Computed values

PBE+D3 predicts that Li2Sr2Mg2O5 in P-3m1 has a calculated Eg^dir of 3.657 eV. DFT-HSE06 gives a sheet of Br4CdZn (on the lattice of CdZnCl4) a calculated Eg^dir of 4.631 eV. DFT-PBEsol predicts that monoclinic Ge7Si6Sn in #5 (-0.5% biaxial strain in the (100) plane) has a calculated Eg^dir of 0.849 eV. DFT (LDA) gives Mg7HgSe6Te2 in Amm2 a calculated Eg^dir of 1.614 eV.